First-principles data

TbNi2P2 (space group I4/mmm) was studied in r2SCAN, where its mass density equals 8.05 g/cm^3, its formation energy ΔEcp relative to the most competing phases equals -13 meV atom⁻¹ and its DOS(EF) equals 0.31 per eV per atom.
Within r2SCAN, BiAl72O72N23 (space group P3m1) is found to have a mass density of 3.89 g/cm^3, a formation energy ΔEcp relative to the most competing phases of 118 meV atom⁻¹ and an atomisation energy per atom of 6.12 eV atom⁻¹.
Within r2SCAN, the indium telluride In7Te10 (space group R32) is found to have a mass density of 5.34 g/cm^3, a formation energy ΔEcp relative to the most competing phases of -4 meV atom⁻¹ and an atomisation energy per atom of 2.78 eV atom⁻¹.
Within r2SCAN+rVV10, CsSbTeO6 (space group Imma) is found to have a mass density of 5.98 g/cm^3, a formation energy ΔEcp relative to the most competing phases of -92 meV atom⁻¹ and an atomisation energy per atom of 4.18 eV atom⁻¹.